DFT-r2SCAN run on YThB₅ (space group P2₁/c) finished: elastic shear modulus = 69 GPa, E = 177 GPa
DFT-r2SCAN run on Mg₆Pd₃Sn (space group Cmmm) finished: cell volume per atom = 19 Å^3/atom
DFT-r2SCAN run on Zr₂BeBC₂ (space group R3̄m) finished: ρ = 5.75 g/cm^3, atomisation energy per atom = 6.88 eV/atom, DOS at the Fermi level = 0.195 per eV per atom
HSE06+D3 run on chalcopyrite CuAlTe₂ finished: magnetic moment = 0.0 μB/atom
r2SCAN+rVV10 run on BiZn2AlTe2 (space group P3m1) finished: formation energy = -0.3 eV/atom
rev-vdW-DF2 run on Y3C6Te4 (space group P-3m1) finished: formation energy = -0.7 eV/atom
Boltzmann equation in PET-MAD, on a structure that the potential relaxed and DFT didn't run on RbKGa2O4 (space group Pbca), temperature: 300 finished: average κL at 300 K (MLIP, BTE) = 1.15 W m-1 K-1, lattice thermal conductivity (LTC) along the highest-LTC direction, MLFF-based BTE, 300 K = 1.47 W m-1 K-1, phonon thermal conductivity κph in the direction where it is lowest, from the Boltzmann equation with an ML potential at 300 K = 0.88 W m-1 K-1, lattice thermal conductivity anisotropy ratio κ_max/κ_min at 300 K (BTE, machine-learned potential) = 1.67, Tr(κL)/3 of the isotope-pure crystal at 300 K from the phonon Boltzmann equation with an ML interatomic potential = 1.15 W m-1 K-1, MLIP-BTE average phonon linewidth normalized by frequency at 300 K = 5.90 %
r2SCAN+U run on Zr₂W₂O₇ (space group Fd3̄m) finished: bulk modulus = 237 GPa